First-principles data

compound; space group; system; functional; remark; result
monoclinic ordered AlP0.625Sb0.375; Pm; under biaxial strain of +0.75% in the (010) plane; MACE-MPA-0+D3(BJ) (machine-learned potential); -; "energy relative to the unstrained structure 1.107 meV per atom; mean in-plane stress σ_∥ (positive = tensile) 1.026 GPa"
InAl4SbAs4; Imm2; +1.5% biaxial strain in the (001) plane, other dimensions held; PET-OMat-S (machine-learned potential); -; "energy relative to the unstrained structure 4.671 meV per atom; mean in-plane stress σ_∥ (positive = tensile) 1.864 GPa"
cubic YNiSb; F-43m; under biaxial strain of -1.2% in the (001) plane; PET-MAD-S 1.6+D3(BJ) (machine-learned potential); -; "energy relative to the unstrained structure 4.212 meV per atom; mean in-plane stress σ_∥ (positive = tensile) -2.822 GPa"
zinc-blende Si0.5Ge0.5; F-43m; under biaxial strain of +1% in the (110) plane; GFN1-xTB (tight binding); -; "energy relative to the unstrained structure 2.058 meV per atom; mean in-plane stress σ_∥ (positive = tensile) 1.454 GPa"
trigonal HgZn3Se2Te2; P3m1; uniaxially strained by +3% along [11-20], zero transverse strain; DFT (PBEsol); -; "energy relative to the unstrained structure 5.350 meV per atom; stress along the uniaxial loading direction (positive for tension) 2.124 GPa"
chalcopyrite AgInS2; -; +2% uniaxial strain parallel to [100]; DFT (r2SCAN); -; "energy relative to the unstrained structure 0.773 meV per atom; stress along the uniaxial loading direction (positive for tension) 0.518 GPa"
orthorhombic Ba4BiAsO8; Cmmm; +0.75% uniaxial strain parallel to [100]; DFT (PBEsol); -; "energy relative to the unstrained structure 0.348 meV per atom; stress along the uniaxial loading direction (positive for tension) 0.904 GPa"
rhombohedral CuF3; R-3c; under biaxial strain of -1.2% in the (10-10) plane; DFT (r2SCAN); -; "energy relative to the unstrained structure 1.109 meV per atom; mean in-plane stress σ_∥ (positive = tensile) -1.321 GPa"
anatase TiO2; -; uniaxially strained by +1.6% along [001], zero transverse strain; DFT-LDA; -; "energy relative to the unstrained structure 1.755 meV per atom; stress along the uniaxial loading direction (positive for tension) 3.189 GPa"
tetragonal ordered Mg0.75Zn0.25O; P4/mmm; -1.5% uniaxial strain parallel to [100]; DFT (r2SCAN); -; "energy relative to the unstrained structure 2.122 meV per atom; stress along the uniaxial loading direction (positive for tension) -4.703 GPa"
CuAuSn; I4/mmm; +1.5% biaxial strain in the (001) plane; DFT (r2SCAN); doubtful; energy relative to the unstrained structure 2.005 meV per atom
orthorhombic ordered BeTe0.75Se0.25; Amm2; under biaxial strain of +3% in the (010) plane; PET-MAD-S 1.6+D3(BJ) (machine-learned potential); -; "energy relative to the unstrained structure 11.52 meV per atom; mean in-plane stress σ_∥ (positive = tensile) 2.719 GPa"